Calculated properties

Q: What does r2SCAN meta-GGA give for Ta2MoOs (space group Fm-3m) (ε_biax = +3% in the (111) plane)?
A: The theoretical band gap is 0.0 eV.